Simulation summary

## PdPtS₂Se₂ (Pc), two-dimensional (2D) nanosheet, 1 monolayer
LDA results
remark: doubtful
effective mass of electrons: 0.96 m0

## MgCdZn6O8 (Pm)
r²SCAN results
effective mass of electrons: 0.20 m0

## CdHg₅Mg₃S₁₂Zn₃ (P31m)
GGA-PBEsol results
effective mass of electrons: 0.11 m0

## Al₅AsSb₄ (Cm)
r²SCAN results
effective mass of electrons: 0.33 m0

## Mg₂Se₃TeZn₂ (R3m)
PW91 results
effective mass of electrons: 0.12 m0

## BNa₃S₂Se (C2/c)
LDA+SOC results
effective mass of electrons: 1.14 m0

## tetragonal perovskite strontium tin oxide
rSCAN results
effective mass of electrons: 0.30 m0

## Bi₃SbSe₂Te₄ (Cm)
LDA results
remark: doubtful: the gap is so narrow that the bands may be inverted
effective mass of electrons: 0.10 m0

## NbO₈ScTaY (P2)
GGA-PBEsol results
remark: doubtful
effective mass of electrons: 2.14 m0

## STeW (C2/m)
vdW-DF2 results
remark: doubtful: the result may have an error that comes from the set-up or the analysis
effective mass of electrons: 0.55 m0

## Hf₃S₈Zr, two-dimensional (2D) nanosheet
GGA-PBE results
remark: doubtful
effective mass of electrons: 0.47 m0

## Ge₂SSe (P2₁/m), two-dimensional (2D) nanosheet, thickness of 3 layers
GLLB-SC results
effective mass of electrons: 0.34 m0

## Cd₂MgO₄Zn (Amm2)
GGA-PBE results
effective mass of electrons: 0.16 m0

## GeN₈Si₂Sn₃ (Pm)
GLLB-SC results
effective mass of electrons: 0.26 m0

## Al4In2P2As3Sb (Cm)
r²SCAN results
effective mass of electrons: 0.14 m0

## 2H-SSeW (P6₃mc)
GLLB-SC results
effective mass of electrons: 0.49 m0

## Ge₅STe₄ (Cm)
revPBE results
effective mass of electrons: 0.23 m0

## Bi₂SSeTe (Pm)
PBE+D3(BJ) results
effective mass of electrons: 0.17 m0

## Cd6S5Se (P1)
GGA-PBEsol results
effective mass of electrons: 0.10 m0

## MoS₃Se₃W₂ (Cm)
optB86b-vdW results
remark: doubtful
effective mass of electrons: 0.54 m0

## PtS₂Se₂Zr (Pm)
r2SCAN+rVV10 results
remark: doubtful
effective mass of electrons: 0.54 m0

## ScAlB2N4 (Pm)
r²SCAN results
effective mass of electrons: 0.87 m0

## Zr3TiCo4Sb4 (P-43m)
GGA-PBEsol results
effective mass of electrons: 1.77 m0

## BiSbSe₂Te (C2/m), two-dimensional (2D) nanosheet, thickness of 2 layers
vdW-DF-cx results
effective mass of electrons: 0.10 m0